Relaxed structures from a DFT study of a neutral Se atom on Ge's site in clean Ge(001)-2×1

They can include metastable forms and reference structures, such as a clean host or a free molecule. Learned potentials proposed many of the starting structures, and made any amorphous part.

A slab (Ge111H16Se, net moment 1 μB), relaxed in r2SCAN+rVV10 with the first 32 atoms held:
128
Lattice="11.3144 0 0 0 11.3144 0 0 0 32.5" pbc="T T F"
H 3.415 0.586 6
H 9.072 0.586 6
H 5.071 2.242 6
H 10.728 2.242 6
H 0.586 3.415 6
H 6.244 3.415 6
H 2.242 5.071 6
H 7.899 5.071 6
H 3.415 6.244 6
H 9.072 6.244 6
H 5.071 7.899 6
H 10.728 7.899 6
H 0.586 9.072 6
H 6.244 9.072 6
H 2.242 10.728 6
H 7.899 10.728 6
Ge 4.243 1.414 7
Ge 9.9 1.414 7
Ge 1.414 4.243 7
Ge 7.072 4.243 7
Ge 4.243 7.072 7
Ge 9.9 7.072 7
Ge 1.414 9.9 7
Ge 7.072 9.9 7
Ge 0 0 8.414
Ge 5.657 0 8.414
Ge 2.829 2.829 8.414
Ge 8.486 2.829 8.414
Ge 0 5.657 8.414
Ge 5.657 5.657 8.414
Ge 2.829 8.486 8.414
Ge 8.486 8.486 8.414
Ge 1.415 1.413 9.819
Ge 7.072 1.414 9.824
Ge 4.244 4.243 9.823
Ge 9.901 4.242 9.817
Ge 1.415 7.071 9.825
Ge 7.07 7.072 9.818
Ge 4.242 9.9 9.819
Ge 9.9 9.9 9.825
Ge 8.486 0.001 11.238
Ge 0 2.827 11.226
Ge 5.655 2.825 11.238
Ge 2.831 5.657 11.237
Ge 8.487 5.658 11.224
Ge 0 8.485 11.24
Ge 5.656 8.487 11.227
Ge 2.827 11.312 11.229
Ge 4.237 1.407 12.649
Ge 9.909 1.415 12.647
Ge 1.413 4.236 12.64
Ge 7.076 4.246 12.64
Ge 4.245 7.079 12.646
Ge 9.894 7.064 12.646
Ge 1.418 9.903 12.65
Ge 7.065 9.899 12.643
Ge 0.01 0.007 14.066
Ge 2.818 2.815 14.061
Ge 8.49 2.834 14.052
Ge 11.312 5.649 14.053
Ge 5.668 5.665 14.052
Ge 2.832 8.49 14.066
Ge 8.483 8.486 14.055
Ge 5.642 11.302 14.066
Ge 4.225 4.268 15.444
Ge 1.418 1.41 15.507
Ge 7.09 1.399 15.451
Ge 9.922 4.217 15.483
Ge 1.407 7.069 15.457
Ge 7.055 7.092 15.485
Ge 4.237 9.895 15.507
Ge 9.901 9.899 15.457
Ge 5.557 2.739 16.799
Ge 8.58 5.743 16.841
Ge 0.004 2.819 16.938
Ge 2.809 5.651 16.871
Ge 5.652 8.487 16.937
Ge 11.312 8.485 16.862
Ge 2.822 11.303 16.934
Ge 8.48 11.295 16.872
Ge 9.885 1.363 18.307
Se 7.03 4.204 18.313
Ge 1.431 4.258 18.326
Ge 4.197 7.051 18.305
Ge 9.944 7.109 18.348
Ge 1.382 9.867 18.324
Ge 7.088 9.915 18.325
Ge 4.244 1.41 18.356
Ge 2.826 2.836 19.747
Ge 2.795 8.457 19.748
Ge 8.499 8.506 19.742
Ge 5.699 0.023 19.753
Ge 8.544 2.712 19.84
Ge 0.054 5.696 19.751
Ge 5.506 5.675 19.843
Ge 11.258 11.247 19.754
Ge 1.388 1.379 21.07
Ge 9.922 4.271 21.09
Ge 7.077 7.052 21.082
Ge 4.245 9.897 21.068
Ge 7.057 1.397 21.294
Ge 4.186 4.181 21.299
Ge 1.426 7.081 21.271
Ge 9.873 9.869 21.271
Ge 11.305 2.798 22.46
Ge 8.473 5.636 22.477
Ge 5.638 8.465 22.452
Ge 2.819 11.296 22.452
Ge 5.644 2.809 22.749
Ge 2.805 5.647 22.737
Ge 11.302 8.47 22.727
Ge 8.478 11.289 22.736
Ge 4.381 7.036 24.049
Ge 1.379 10.039 24.045
Ge 4.235 1.243 24.052
Ge 10.034 1.38 24.052
Ge 1.239 4.252 24.061
Ge 7.038 4.375 24.064
Ge 9.909 6.909 24.057
Ge 6.901 9.902 24.052
Ge 2.105 2.118 24.811
Ge 9.174 3.512 24.816
Ge 7.769 7.769 24.802
Ge 3.514 9.174 24.791
Ge 0.435 0.434 25.649
Ge 5.185 10.843 25.647
Ge 10.843 5.192 25.661
Ge 6.093 6.097 25.651

A slab (Ge111H16Se), relaxed in r2SCAN+rVV10 with the first 32 atoms held:
128
Lattice="11.3144 0 0 0 11.3144 0 0 0 32.5" pbc="T T F"
H 3.415 0.586 6
H 9.072 0.586 6
H 5.071 2.242 6
H 10.728 2.242 6
H 0.586 3.415 6
H 6.244 3.415 6
H 2.242 5.071 6
H 7.899 5.071 6
H 3.415 6.244 6
H 9.072 6.244 6
H 5.071 7.899 6
H 10.728 7.899 6
H 0.586 9.072 6
H 6.244 9.072 6
H 2.242 10.728 6
H 7.899 10.728 6
Ge 4.243 1.414 7
Ge 9.9 1.414 7
Ge 1.414 4.243 7
Ge 7.072 4.243 7
Ge 4.243 7.072 7
Ge 9.9 7.072 7
Ge 1.414 9.9 7
Ge 7.072 9.9 7
Ge 0 0 8.414
Ge 5.657 0 8.414
Ge 2.829 2.829 8.414
Ge 8.486 2.829 8.414
Ge 0 5.657 8.414
Ge 5.657 5.657 8.414
Ge 2.829 8.486 8.414
Ge 8.486 8.486 8.414
Ge 1.415 1.413 9.819
Ge 7.072 1.415 9.824
Ge 4.243 4.244 9.824
Ge 9.901 4.241 9.818
Ge 1.414 7.071 9.826
Ge 7.071 7.072 9.818
Ge 4.242 9.9 9.819
Ge 9.9 9.9 9.826
Ge 8.486 0.003 11.237
Ge 0.001 2.827 11.227
Ge 5.654 2.826 11.238
Ge 2.83 5.658 11.238
Ge 8.487 5.657 11.224
Ge -0.001 8.485 11.241
Ge 5.656 8.485 11.226
Ge 2.827 11.313 11.229
Ge 4.236 1.408 12.65
Ge 9.908 1.416 12.647
Ge 1.413 4.236 12.643
Ge 7.076 4.247 12.64
Ge 4.244 7.08 12.647
Ge 9.893 7.064 12.647
Ge 7.065 9.898 12.64
Ge 1.418 9.904 12.65
Ge 0.005 0.003 14.066
Ge 2.816 2.813 14.065
Ge 8.494 2.84 14.053
Ge 0 5.654 14.056
Ge 5.665 5.661 14.053
Ge 2.836 8.495 14.067
Ge 8.479 8.483 14.054
Ge 5.645 11.303 14.061
Ge 7.096 1.397 15.443
Ge 4.228 4.26 15.45
Ge 1.41 1.408 15.507
Ge 9.919 4.227 15.489
Ge 1.414 7.072 15.458
Ge 7.047 7.092 15.484
Ge 4.24 9.903 15.507
Ge 9.897 9.893 15.457
Ge 5.569 2.73 16.799
Ge 8.571 5.751 16.848
Ge 0.002 2.824 16.938
Ge 2.812 5.651 16.872
Ge 5.65 8.49 16.938
Ge 11.313 8.483 16.861
Ge 2.819 11.308 16.934
Ge 8.481 11.295 16.871
Ge 9.881 1.369 18.306
Se 7.034 4.204 18.315
Ge 1.432 4.26 18.325
Ge 4.194 7.055 18.307
Ge 9.94 7.116 18.349
Ge 1.383 9.868 18.322
Ge 7.088 9.917 18.326
Ge 4.241 1.417 18.353
Ge 5.667 -0.001 19.745
Ge 0.024 5.672 19.742
Ge 11.289 11.282 19.749
Ge 8.506 2.679 19.846
Ge 2.855 2.871 19.752
Ge 5.548 5.716 19.842
Ge 2.763 8.429 19.754
Ge 8.528 8.543 19.752
Ge 1.414 1.419 21.068
Ge 9.883 4.252 21.082
Ge 7.104 7.097 21.091
Ge 4.209 9.876 21.067
Ge 7.009 1.359 21.299
Ge 4.231 4.227 21.293
Ge 1.385 7.046 21.272
Ge 9.913 9.914 21.272
Ge 11.296 2.813 22.452
Ge 8.468 5.647 22.479
Ge 5.628 8.481 22.46
Ge 2.813 11.306 22.452
Ge 2.809 5.652 22.735
Ge 11.302 8.475 22.728
Ge 8.478 11.293 22.737
Ge 5.641 2.816 22.752
Ge 9.868 1.555 24.049
Ge 1.557 9.866 24.046
Ge 4.075 1.406 24.053
Ge 1.423 4.073 24.052
Ge 7.208 4.212 24.066
Ge 9.741 7.081 24.059
Ge 4.212 7.209 24.052
Ge 7.086 9.725 24.062
Ge 0.691 0.687 24.794
Ge 10.605 4.942 24.807
Ge 6.344 6.347 24.821
Ge 4.953 10.592 24.818
Ge 2.362 2.356 25.648
Ge 8.93 3.266 25.654
Ge 8.026 8.015 25.664
Ge 3.264 8.921 25.651

A slab (Ge111H16Se, net moment 1 μB), relaxed in r2SCAN+rVV10 with the first 32 atoms held:
128
Lattice="11.3144 0 0 0 11.3144 0 0 0 32.5" pbc="T T F"
H 3.415 0.586 6
H 9.072 0.586 6
H 5.071 2.242 6
H 10.728 2.242 6
H 0.586 3.415 6
H 6.244 3.415 6
H 2.242 5.071 6
H 7.899 5.071 6
H 3.415 6.244 6
H 9.072 6.244 6
H 5.071 7.899 6
H 10.728 7.899 6
H 0.586 9.072 6
H 6.244 9.072 6
H 2.242 10.728 6
H 7.899 10.728 6
Ge 4.243 1.414 7
Ge 9.9 1.414 7
Ge 1.414 4.243 7
Ge 7.072 4.243 7
Ge 4.243 7.072 7
Ge 9.9 7.072 7
Ge 1.414 9.9 7
Ge 7.072 9.9 7
Ge 0 0 8.414
Ge 5.657 0 8.414
Ge 2.829 2.829 8.414
Ge 8.486 2.829 8.414
Ge 0 5.657 8.414
Ge 5.657 5.657 8.414
Ge 2.829 8.486 8.414
Ge 8.486 8.486 8.414
Ge 1.415 1.413 9.819
Ge 7.072 1.415 9.823
Ge 4.244 4.243 9.824
Ge 9.901 4.241 9.818
Ge 1.414 7.071 9.825
Ge 7.071 7.072 9.818
Ge 4.242 9.9 9.819
Ge 9.9 9.9 9.825
Ge 8.486 0.003 11.237
Ge 0.002 2.827 11.227
Ge 5.654 2.826 11.238
Ge 2.83 5.657 11.238
Ge 8.487 5.657 11.224
Ge -0.001 8.485 11.24
Ge 5.656 8.485 11.226
Ge 2.827 11.312 11.229
Ge 4.237 1.408 12.649
Ge 9.909 1.416 12.646
Ge 1.414 4.236 12.644
Ge 7.076 4.247 12.64
Ge 4.244 7.08 12.647
Ge 9.894 7.064 12.646
Ge 1.418 9.903 12.65
Ge 7.065 9.898 12.64
Ge 0.005 0.003 14.066
Ge 2.817 2.812 14.066
Ge 8.494 2.839 14.052
Ge 0 5.653 14.055
Ge 5.664 5.661 14.052
Ge 2.836 8.495 14.067
Ge 8.479 8.483 14.053
Ge 5.645 11.303 14.061
Ge 7.097 1.396 15.444
Ge 1.411 1.407 15.507
Ge 9.921 4.225 15.486
Ge 4.228 4.261 15.451
Ge 1.413 7.072 15.457
Ge 7.047 7.092 15.482
Ge 4.24 9.902 15.507
Ge 9.898 9.892 15.457
Ge 5.568 2.728 16.799
Ge 8.573 5.751 16.841
Ge 0.002 2.822 16.937
Ge 2.81 5.651 16.872
Ge -0.001 8.483 16.862
Ge 5.649 8.489 16.938
Ge 2.819 11.306 16.935
Ge 8.48 11.293 16.871
Ge 9.881 1.367 18.305
Se 7.034 4.2 18.313
Ge 1.43 4.259 18.325
Ge 4.192 7.055 18.307
Ge 9.939 7.114 18.348
Ge 1.383 9.867 18.324
Ge 7.087 9.915 18.326
Ge 4.24 1.414 18.356
Ge 0.021 5.67 19.742
Ge 5.666 11.31 19.747
Ge 11.287 11.279 19.748
Ge 8.504 2.675 19.844
Ge 2.852 2.869 19.753
Ge 5.542 5.714 19.84
Ge 2.762 8.428 19.754
Ge 8.525 8.539 19.751
Ge 1.411 1.416 21.068
Ge 9.88 4.248 21.082
Ge 7.099 7.094 21.09
Ge 4.207 9.874 21.069
Ge 7.01 1.355 21.3
Ge 4.227 4.227 21.294
Ge 1.383 7.043 21.271
Ge 9.91 9.911 21.271
Ge 11.292 2.81 22.451
Ge 8.464 5.644 22.477
Ge 5.626 8.477 22.461
Ge 2.809 11.304 22.451
Ge 5.639 2.813 22.749
Ge 2.804 5.648 22.736
Ge 11.3 8.472 22.727
Ge 8.476 11.289 22.738
Ge 9.867 1.551 24.048
Ge 1.555 9.863 24.045
Ge 4.073 1.404 24.051
Ge 1.417 4.07 24.051
Ge 7.205 4.207 24.064
Ge 9.739 7.077 24.057
Ge 4.209 7.204 24.052
Ge 7.082 9.723 24.062
Ge 0.691 0.684 24.791
Ge 10.599 4.938 24.802
Ge 6.342 6.343 24.815
Ge 4.949 10.588 24.811
Ge 2.36 2.355 25.646
Ge 3.263 8.919 25.649
Ge 8.927 3.262 25.652
Ge 8.022 8.011 25.662

A slab (Ge111H16Se), relaxed in r2SCAN+rVV10 with the first 32 atoms held:
128
Lattice="11.3144 0 0 0 11.3144 0 0 0 32.5" pbc="T T F"
H 3.415 0.586 6
H 9.072 0.586 6
H 5.071 2.242 6
H 10.728 2.242 6
H 0.586 3.415 6
H 6.244 3.415 6
H 2.242 5.071 6
H 7.899 5.071 6
H 3.415 6.244 6
H 9.072 6.244 6
H 5.071 7.899 6
H 10.728 7.899 6
H 0.586 9.072 6
H 6.244 9.072 6
H 2.242 10.728 6
H 7.899 10.728 6
Ge 4.243 1.414 7
Ge 9.9 1.414 7
Ge 1.414 4.243 7
Ge 7.072 4.243 7
Ge 4.243 7.072 7
Ge 9.9 7.072 7
Ge 1.414 9.9 7
Ge 7.072 9.9 7
Ge 0 0 8.414
Ge 5.657 0 8.414
Ge 2.829 2.829 8.414
Ge 8.486 2.829 8.414
Ge 0 5.657 8.414
Ge 5.657 5.657 8.414
Ge 2.829 8.486 8.414
Ge 8.486 8.486 8.414
Ge 1.414 1.414 9.823
Ge 7.078 1.409 9.824
Ge 4.243 4.243 9.82
Ge 9.903 4.239 9.819
Ge 1.409 7.078 9.824
Ge 7.071 7.071 9.815
Ge 4.239 9.903 9.819
Ge 9.901 9.901 9.831
Ge 5.635 2.807 11.229
Ge 11.31 2.826 11.235
Ge 2.807 5.635 11.229
Ge 8.503 5.678 11.222
Ge 5.678 8.503 11.222
Ge 2.826 11.31 11.235
Ge 8.491 0.005 11.251
Ge 0.005 8.491 11.251
Ge 7.158 4.156 12.57
Ge 4.157 7.158 12.57
Ge 4.237 1.396 12.661
Ge 9.91 1.42 12.664
Ge 1.396 4.237 12.662
Ge 9.907 7.071 12.666
Ge 1.42 9.911 12.664
Ge 7.071 9.907 12.666
Ge 0.021 0.021 14.089
Ge 2.807 2.807 14.058
Ge 8.51 2.824 14.108
Se 5.675 5.674 14.061
Ge 11.307 5.651 14.084
Ge 2.825 8.51 14.108
Ge 8.511 8.511 14.07
Ge 5.651 11.307 14.084
Ge 1.422 1.422 15.535
Ge 7.072 1.405 15.482
Ge 4.16 4.16 15.545
Ge 9.911 4.251 15.534
Ge 1.405 7.072 15.481
Ge 4.251 9.911 15.534
Ge 9.919 9.919 15.483
Ge 7.189 7.189 15.625
Ge 8.499 0.008 16.891
Ge 5.683 2.826 16.9
Ge 2.826 5.683 16.9
Ge 0.008 8.499 16.891
Ge 2.84 0.014 16.961
Ge 0.014 2.839 16.961
Ge 8.52 5.66 16.986
Ge 5.66 8.52 16.986
Ge 9.887 1.401 18.341
Ge 1.401 9.887 18.341
Ge 4.277 1.448 18.351
Ge 7.055 4.234 18.351
Ge 1.448 4.276 18.351
Ge 4.234 7.054 18.351
Ge 9.951 7.113 18.36
Ge 7.114 9.951 18.36
Ge 5.728 0.076 19.778
Ge 8.482 2.822 19.759
Ge 2.863 2.863 19.762
Ge 5.616 5.615 19.771
Ge 0.077 5.728 19.778
Ge 2.822 8.481 19.759
Ge 8.519 8.519 19.764
Ge 11.275 11.275 19.759
Ge 1.408 1.408 21.07
Ge 9.933 4.276 21.072
Ge 7.066 7.066 21.074
Ge 4.276 9.933 21.072
Ge 7.111 1.459 21.291
Ge 4.234 4.233 21.288
Ge 1.459 7.11 21.291
Ge 9.895 9.894 21.282
Ge 2.841 0.014 22.457
Ge 0.014 2.842 22.457
Ge 8.499 5.671 22.461
Ge 5.671 8.5 22.461
Ge 8.504 0.017 22.737
Ge 5.674 2.848 22.745
Ge 2.848 5.674 22.745
Ge 0.018 8.503 22.738
Ge 4.278 1.274 24.054
Ge 10.073 1.407 24.059
Ge 1.275 4.277 24.054
Ge 7.065 4.416 24.067
Ge 9.937 6.934 24.052
Ge 4.417 7.064 24.067
Ge 6.935 9.936 24.052
Ge 1.408 10.072 24.059
Ge 2.142 2.141 24.823
Ge 9.204 3.546 24.818
Ge 7.805 7.804 24.827
Ge 3.547 9.203 24.818
Ge 0.466 0.465 25.667
Ge 10.882 5.225 25.656
Ge 6.129 6.128 25.674
Ge 5.226 10.881 25.656

A slab (Ge111H16Se), relaxed in r2SCAN+rVV10 with the first 32 atoms held:
128
Lattice="11.3144 0 0 0 11.3144 0 0 0 32.5" pbc="T T F"
H 3.415 0.586 6
H 9.072 0.586 6
H 5.071 2.242 6
H 10.728 2.242 6
H 0.586 3.415 6
H 6.244 3.415 6
H 2.242 5.071 6
H 7.899 5.071 6
H 3.415 6.244 6
H 9.072 6.244 6
H 5.071 7.899 6
H 10.728 7.899 6
H 0.586 9.072 6
H 6.244 9.072 6
H 2.242 10.728 6
H 7.899 10.728 6
Ge 4.243 1.414 7
Ge 9.9 1.414 7
Ge 1.414 4.243 7
Ge 7.072 4.243 7
Ge 4.243 7.072 7
Ge 9.9 7.072 7
Ge 1.414 9.9 7
Ge 7.072 9.9 7
Ge 0 0 8.414
Ge 5.657 0 8.414
Ge 2.829 2.829 8.414
Ge 8.486 2.829 8.414
Ge 0 5.657 8.414
Ge 5.657 5.657 8.414
Ge 2.829 8.486 8.414
Ge 8.486 8.486 8.414
Ge 1.414 1.414 9.823
Ge 7.077 1.41 9.825
Ge 4.244 4.244 9.821
Ge 9.904 4.238 9.819
Ge 1.41 7.077 9.825
Ge 7.071 7.071 9.815
Ge 4.238 9.904 9.819
Ge 9.9 9.9 9.831
Ge 8.49 0.004 11.249
Ge 5.637 2.81 11.233
Ge 11.31 2.825 11.235
Ge 2.809 5.636 11.233
Ge 8.503 5.677 11.221
Ge 0.004 8.49 11.249
Ge 5.677 8.503 11.221
Ge 2.825 11.31 11.235
Ge 7.16 4.161 12.576
Ge 4.161 7.16 12.576
Ge 4.236 1.396 12.662
Ge 9.909 1.418 12.662
Ge 1.396 4.236 12.662
Ge 9.907 7.068 12.663
Ge 1.417 9.909 12.662
Ge 7.068 9.907 12.663
Ge 0.006 0.006 14.087
Ge 2.797 2.797 14.062
Ge 8.514 2.826 14.108
Se 5.661 5.661 14.068
Ge 11.31 5.653 14.083
Ge 2.826 8.514 14.107
Ge 8.499 8.499 14.063
Ge 5.653 11.31 14.083
Ge 1.408 1.408 15.532
Ge 7.075 1.408 15.481
Ge 9.915 4.251 15.532
Ge 1.408 7.075 15.481
Ge 4.251 9.915 15.532
Ge 9.903 9.903 15.482
Ge 4.146 4.146 15.556
Ge 7.172 7.172 15.614
Ge 8.49 -0.001 16.891
Ge 5.675 2.815 16.905
Ge 2.815 5.675 16.904
Ge -0.001 8.491 16.891
Ge 2.83 0.006 16.96
Ge 0.006 2.829 16.96
Ge 8.509 5.648 16.98
Ge 5.648 8.509 16.98
Ge 9.877 1.392 18.34
Ge 1.393 9.877 18.34
Ge 4.266 1.437 18.353
Ge 7.047 4.223 18.352
Ge 1.437 4.266 18.353
Ge 4.224 7.047 18.352
Ge 9.938 7.105 18.356
Ge 7.105 9.937 18.356
Ge 5.681 0.027 19.773
Ge 8.439 2.777 19.763
Ge 2.886 2.885 19.766
Ge 5.639 5.639 19.768
Ge 0.027 5.681 19.773
Ge 2.777 8.438 19.763
Ge 8.542 8.542 19.766
Ge 11.297 11.297 19.756
Ge 1.434 1.435 21.069
Ge 9.883 4.227 21.075
Ge 7.094 7.094 21.075
Ge 4.226 9.883 21.076
Ge 7.055 1.402 21.287
Ge 4.265 4.265 21.287
Ge 1.402 7.055 21.287
Ge 9.926 9.925 21.282
Ge 2.827 0.002 22.458
Ge 0.001 2.828 22.458
Ge 8.484 5.657 22.46
Ge 5.657 8.484 22.461
Ge 8.489 0.003 22.736
Ge 5.661 2.832 22.742
Ge 2.832 5.66 22.742
Ge 0.004 8.488 22.736
Ge 4.088 1.437 24.055
Ge 9.883 1.569 24.057
Ge 1.438 4.087 24.055
Ge 7.226 4.228 24.062
Ge 9.748 7.094 24.053
Ge 4.229 7.225 24.062
Ge 7.095 9.748 24.054
Ge 1.569 9.882 24.057
Ge 0.704 0.703 24.823
Ge 10.616 4.958 24.814
Ge 6.365 6.365 24.829
Ge 4.959 10.615 24.815
Ge 2.382 2.381 25.663
Ge 8.939 3.281 25.659
Ge 8.045 8.044 25.664
Ge 3.281 8.938 25.659

A slab (Ge111H16Se, net moment 1 μB), relaxed in r2SCAN+rVV10 with the first 32 atoms held:
128
Lattice="11.3144 0 0 0 11.3144 0 0 0 32.5" pbc="T T F"
H 3.415 0.586 6
H 9.072 0.586 6
H 5.071 2.242 6
H 10.728 2.242 6
H 0.586 3.415 6
H 6.244 3.415 6
H 2.242 5.071 6
H 7.899 5.071 6
H 3.415 6.244 6
H 9.072 6.244 6
H 5.071 7.899 6
H 10.728 7.899 6
H 0.586 9.072 6
H 6.244 9.072 6
H 2.242 10.728 6
H 7.899 10.728 6
Ge 4.243 1.414 7
Ge 9.9 1.414 7
Ge 1.414 4.243 7
Ge 7.072 4.243 7
Ge 4.243 7.072 7
Ge 9.9 7.072 7
Ge 1.414 9.9 7
Ge 7.072 9.9 7
Ge 0 0 8.414
Ge 5.657 0 8.414
Ge 2.829 2.829 8.414
Ge 8.486 2.829 8.414
Ge 0 5.657 8.414
Ge 5.657 5.657 8.414
Ge 2.829 8.486 8.414
Ge 8.486 8.486 8.414
Ge 1.415 1.415 9.822
Ge 7.078 1.408 9.824
Ge 4.245 4.245 9.823
Ge 9.904 4.238 9.818
Ge 1.409 7.077 9.824
Ge 7.07 7.07 9.817
Ge 4.238 9.904 9.818
Ge 9.9 9.9 9.829
Ge 8.49 0.002 11.249
Ge 5.642 2.809 11.232
Ge 11.313 2.826 11.234
Ge 2.809 5.641 11.233
Ge 8.502 5.672 11.223
Ge 0.002 8.489 11.249
Ge 5.672 8.501 11.223
Ge 2.826 11.312 11.234
Ge 7.169 4.15 12.585
Ge 4.151 7.168 12.585
Ge 4.239 1.398 12.661
Ge 9.913 1.415 12.658
Ge 1.398 4.238 12.661
Ge 9.905 7.067 12.663
Ge 1.416 9.911 12.658
Ge 7.067 9.904 12.662
Ge 0.009 0.008 14.082
Ge 2.805 2.804 14.061
Ge 8.522 2.818 14.106
Se 5.665 5.665 14.074
Ge 11.311 5.654 14.082
Ge 2.819 8.522 14.106
Ge 8.495 8.495 14.066
Ge 5.655 11.31 14.081
Ge 1.412 1.411 15.531
Ge 7.079 1.406 15.479
Ge 9.918 4.248 15.529
Ge 1.407 7.079 15.479
Ge 4.249 9.918 15.529
Ge 9.905 9.905 15.483
Ge 4.158 4.158 15.565
Ge 7.167 7.166 15.627
Ge 8.493 0 16.892
Ge 5.686 2.817 16.905
Ge 2.817 5.686 16.905
Ge 0.001 8.494 16.892
Ge 2.831 0.007 16.959
Ge 0.008 2.83 16.959
Ge 8.512 5.64 16.981
Ge 5.641 8.511 16.981
Ge 4.268 1.441 18.349
Ge 9.88 1.394 18.342
Ge 1.442 4.267 18.349
Ge 1.395 9.88 18.342
Ge 7.053 4.222 18.359
Ge 4.223 7.052 18.358
Ge 9.937 7.106 18.353
Ge 7.107 9.936 18.353
Ge 5.683 0.028 19.768
Ge 8.445 2.778 19.768
Ge 2.886 2.885 19.764
Ge 5.642 5.641 19.769
Ge 0.028 5.682 19.768
Ge 2.779 8.444 19.768
Ge 8.541 8.54 19.766
Ge 11.299 11.299 19.757
Ge 1.435 1.436 21.072
Ge 9.889 4.23 21.078
Ge 7.094 7.095 21.079
Ge 4.23 9.89 21.079
Ge 7.057 1.401 21.285
Ge 4.267 4.266 21.284
Ge 1.401 7.057 21.285
Ge 9.926 9.926 21.279
Ge 2.831 0.007 22.459
Ge 0.005 2.831 22.459
Ge 8.489 5.661 22.461
Ge 5.66 8.49 22.462
Ge 8.492 0.004 22.735
Ge 5.662 2.833 22.738
Ge 2.834 5.662 22.739
Ge 0.005 8.491 22.735
Ge 4.093 1.438 24.053
Ge 9.887 1.57 24.054
Ge 1.441 4.091 24.054
Ge 7.228 4.228 24.057
Ge 9.753 7.096 24.054
Ge 4.229 7.228 24.058
Ge 7.099 9.751 24.055
Ge 1.572 9.885 24.054
Ge 0.708 0.707 24.812
Ge 10.618 4.959 24.805
Ge 6.367 6.366 24.812
Ge 4.962 10.616 24.806
Ge 2.384 2.382 25.659
Ge 8.943 3.283 25.655
Ge 8.043 8.041 25.658
Ge 3.285 8.942 25.655

A slab (Ge111H16Se), relaxed in r2SCAN+rVV10 with the first 32 atoms held:
128
Lattice="11.3144 0 0 0 11.3144 0 0 0 32.5" pbc="T T F"
H 3.415 0.586 6
H 9.072 0.586 6
H 5.071 2.242 6
H 10.728 2.242 6
H 0.586 3.415 6
H 6.244 3.415 6
H 2.242 5.071 6
H 7.899 5.071 6
H 3.415 6.244 6
H 9.072 6.244 6
H 5.071 7.899 6
H 10.728 7.899 6
H 0.586 9.072 6
H 6.244 9.072 6
H 2.242 10.728 6
H 7.899 10.728 6
Ge 4.243 1.414 7
Ge 9.9 1.414 7
Ge 1.414 4.243 7
Ge 7.072 4.243 7
Ge 4.243 7.072 7
Ge 9.9 7.072 7
Ge 1.414 9.9 7
Ge 7.072 9.9 7
Ge 0 0 8.414
Ge 5.657 0 8.414
Ge 2.829 2.829 8.414
Ge 8.486 2.829 8.414
Ge 0 5.657 8.414
Ge 5.657 5.657 8.414
Ge 2.829 8.486 8.414
Ge 8.486 8.486 8.414
Ge 1.415 1.414 9.818
Ge 7.072 1.414 9.824
Ge 4.243 4.243 9.825
Ge 9.9 4.243 9.818
Ge 1.414 7.071 9.825
Ge 7.072 7.071 9.818
Ge 4.243 9.9 9.818
Ge 9.9 9.9 9.824
Ge 2.829 0 11.226
Ge 8.486 0 11.238
Ge 0 2.829 11.225
Ge 5.657 2.829 11.238
Ge 2.829 5.658 11.239
Ge 8.485 5.657 11.226
Ge 0 8.486 11.239
Ge 5.657 8.486 11.225
Ge 4.238 1.41 12.644
Ge 9.906 1.419 12.644
Ge 1.409 4.238 12.643
Ge 7.076 4.247 12.645
Ge 4.249 7.078 12.645
Ge 9.894 7.066 12.644
Ge 1.42 9.906 12.644
Ge 7.067 9.895 12.643
Ge 0.006 0.006 14.058
Ge 2.819 2.82 14.057
Ge 8.496 2.837 14.056
Ge 5.663 5.664 14.058
Ge 11.308 5.651 14.056
Ge 2.839 8.496 14.057
Ge 8.476 8.478 14.056
Ge 5.652 11.308 14.056
Ge 7.075 1.414 15.446
Ge 4.237 4.243 15.448
Ge 1.415 7.075 15.444
Ge 9.899 9.897 15.447
Ge 1.414 1.412 15.493
Ge 9.901 4.244 15.492
Ge 7.07 7.07 15.493
Ge 4.246 9.904 15.493
Ge 5.657 2.828 16.845
Ge 0.002 8.485 16.85
Ge 2.83 0 16.919
Ge 0.001 2.829 16.914
Ge 2.823 5.66 16.852
Ge 8.491 5.661 16.916
Ge 5.655 8.484 16.915
Ge 8.487 11.312 16.852
Ge 4.268 1.444 18.298
Ge 9.884 1.385 18.296
Ge 7.044 4.223 18.287
Ge 1.431 4.271 18.298
Ge 4.208 7.055 18.298
Ge 9.933 7.093 18.301
Ge 1.393 9.872 18.297
Ge 7.099 9.916 18.297
Ge 5.672 0.013 19.703
Ge 8.442 2.79 19.695
Ge 2.864 2.874 19.708
Ge 5.623 5.632 19.697
Ge 0.032 5.689 19.729
Ge 2.775 8.44 19.726
Ge 8.541 8.525 19.717
Ge 11.297 11.283 19.714
Ge 1.422 1.431 21.027
Ge 9.906 4.201 21.027
Ge 7.046 7.103 21.015
Ge 4.232 9.884 21.035
Ge 7.096 1.369 21.194
Ge 4.203 4.308 21.216
Ge 9.924 9.904 21.233
Ge 1.414 7.051 21.259
Ge 8.561 5.742 22.345
Ge 2.834 0.014 22.413
Ge 0.038 2.849 22.439
Ge 5.624 8.466 22.434
Ge 5.566 2.745 22.549
Ge 8.528 0.013 22.684
Ge 0.005 8.487 22.704
Ge 2.845 5.698 22.76
Se 7.133 4.328 23.839
Ge 9.891 1.596 24.023
Ge 1.409 4.125 24.021
Ge 9.821 6.997 24.049
Ge 7.072 9.804 23.976
Ge 1.59 9.88 24.041
Ge 4.081 1.448 24.061
Ge 4.37 7.155 24.067
Ge 0.724 0.731 24.802
Ge 4.93 10.596 24.798
Ge 10.725 5.007 25.154
Ge 7.833 7.835 25.25
Ge 2.381 2.442 25.621
Ge 8.841 3.309 25.585
Ge 6.044 5.987 25.574
Ge 3.303 8.879 25.603
